GeSe(100) (Pnma) deposited on BaSiO3(001) (P212121) was studied in r2SCAN+rVV10 with HSE06 band edges, where its valence band step from BaSiO3 to GeSe equals 2.96 eV and its conduction band step from BaSiO3 to GeSe equals -2.16 eV.
the Al0.375Ga0.625As0.875Sb0.125/Ga0.8125Al0.1875As heterojunction, pseudomorphic on GaAs(001) was studied in HSE06 + SOC, where its conduction band step from Al0.375Ga0.625As0.875Sb0.125 to Ga0.8125Al0.1875As equals -0.175 eV, its valence band step from Ga0.8125Al0.1875As to Al0.375Ga0.625As0.875Sb0.125 equals 0.174 eV, its calculated energy gap of Al0.375Ga0.625As0.875Sb0.125 equals 1.535 eV and its calculated energy gap of Ga0.8125Al0.1875As equals 1.534 eV.